First-principles data

monoclinic Ba<sub>2</sub>Mg<sub>3</sub>Pt<sub>2</sub>(110) surface in No. 12, 8.0 Å film by PBEsol => calculated bandgap 0.0 eV
monoclinic CrCo<sub>5</sub> in No. 12 by PBEsol+DMFT => largest long-lived d-shell local moment in the paramagnetic state 0.460 μ_B, largest instantaneous d-shell moment m<sub>inst</sub> 2.095 μ_B, mass enhancement factor 1.710
orthorhombic GeSi<sub>2</sub> in No. 53, neutral vacant silicon site (next to 1 Ge and 3 Si), 24-atom cell, Si-rich by MACE-MPA-0 (machine-learned potential) => energy of formation 1.9 eV
tetragonal FePt<sub>3</sub> in No. 123, manganese substituting for iron, 1 in 8 by HSE06 => density of electronic states g(E) within roughly 0.4 eV on either side of the Fermi level 0.477 states/eV per atom, spin polarization near the Fermi level -3.52 %, M<sub>tot</sub> per cell 2.113 μ_B, max. atomic spin moment m<sub>s</sub> 4.448 μ_B
beta-YDS in No. 12, hafnium substituting for yttrium, 1 in 6 by PBEsol => M<sub>tot</sub> per cell 0.924 μ_B, max. atomic spin moment m<sub>s</sub> 0.421 μ_B
tetragonal La<sub>4</sub>Si<sub>2</sub>Sb in No. 122, germanium substituting for silicon, 1 in 8 by MACE-MPA-0 (machine-learned potential) => substitution energy E<sub>sub</sub> -0.4 eV
monoclinic Li<sub>2</sub>HgHF<sub>6</sub>(100) surface in No. 12, 8.4 Å film by PBEsol => calculated bandgap 0.0 eV
rhombohedral SrAsH in No. 160, neutral vacant hydrogen site, 48-atom cell, from the pure elements by optB86b-vdW (remark: doubtful: it includes the strain energy of another functional's geometry) => energy of formation 0.5 eV
tetragonal ordered AlAs<sub>0.25</sub>Sb<sub>0.75</sub> in No. 121 by PBEsol => calculated widest DOS gap near the Fermi level E<sub>F</sub> 0.971 eV, calculated highest occupied to lowest unoccupied eigenvalue gap 0.971 eV
orthorhombic NaLiC<sub>2</sub>N<sub>2</sub> in No. 26 by r2SCAN => formation enthalpy -0.3 eV per atom
zinc blende ZnSe in No. 216, nickel substituting for zinc, 6.25% Ni by AK13 => M<sub>tot</sub> per cell 2 μ_B, max. atomic spin moment m<sub>s</sub> 1.318 μ_B
hexagonal Ti<sub>6</sub>RuAlC<sub>4</sub> in No. 187 by PBEsol => density of electronic states g(E) within roughly 0.4 eV on either side of the Fermi level 0.391 states/eV per atom
rhombohedral CoPt<sub>2</sub>Cu in No. 160 by r2SCAN => unit-cell parameter a 2.680 angstrom, c 26.29 angstrom, density 15.62 g cm⁻³, average nearest-neighbor distance 2.583 angstrom, minimum nearest-neighbour distance 2.530 angstrom
NiIn2 in Fddd by AM05 => calculated bandgap 0.0 eV
tetragonal zinc(II) oxide (ZnO) in No. 87, (110) surface plane, 5.8 Å film by WC => IP 5.8 eV; vs experiment: ZnO (P63mc): ionisation energy 7.7 eV (hole-blocking layer, quoted as HOMO level)
tetragonal Y<sub>4</sub>Ag in No. 139 by MS-B86bl => density of electronic states g(E) within roughly 0.4 eV on either side of the Fermi level 1.445 states/eV per atom
CaGe2As2 in R-3m by MS-PBEl => density of electronic states g(E) within roughly 0.2 eV on either side of the Fermi level 0.057 states/eV per atom
RbNaMgO2, (001) film, about 9 Å thick (on the ordered crystal's own axes), with Tl for the outermost Rb by PBEsol => IP 4.0 eV
Sr3Ru4Sn4 in I-43m, Pb substituting for Sn, 12.5% Pb by r2SCAN+rVV10 => density of electronic states g(E) within roughly 0.4 eV on either side of the Fermi level 0.647 states/eV per atom
tetragonal CaB<sub>2</sub>C<sub>2</sub>(100) surface in No. 140, 8.0 Å film by HSE12 => calculated bandgap 2.6 eV
hexagonal BaMg<sub>6</sub>Zn<sub>4</sub> in No. 187, neutral vacant magnesium site (11-fold site), 33-atom cell, from the pure elements by r2SCAN => energy of formation 1.4 eV
In3GaAs3Sb in Amm2, neutral Ga-on-In antisite (next to 4 As), 32-atom cell, from the pure elements by MACE-MPA-0 (machine-learned potential) => energy of formation 0.0 eV
ScAlTa2O8 in Cmmm, (010) surface, 10.1 Å film by HSEsol => IP 8.1 eV
Y3Ag3Si2Ge in P-62m, (10-10) surface, 12.1 Å film by HSE06 => density of electronic states g(E) within roughly 0.2 eV on either side of the Fermi level 0.119 states/eV per atom